According to DFT-r2SCAN, Br at a vacancy trap on the Au sublattice of AuAl2 intermetallic [Fm-3m, cubic] (Br coordinated by 8 Al) has a shortest bromine-aluminum distance of 2.95 angstrom and a Br offset from the closest perfect-lattice Au position (a vacancy) of 0.00 angstrom. At the DFT-r2SCAN level, interstitial Br diffusion in TiAl3 intermetallic [I4/mmm, tetragonal] (equilibrium site Br in place of an ejected Al, saddle of highest energy on the (001) in-plane path, Br with 3 nearest Al and 2 nearest Ti, host Al moved off lattice sites) shows a shortest bromine-aluminum distance of 2.20 angstrom, a shortest bromine-titanium distance of 2.32 angstrom and a Br offset from the closest perfect-lattice Al position (a vacancy) of 1.24 angstrom.